Calculations on MoSeTe (Pnma) with LDA yield an average volume per atom of 21.9 Å³/atom.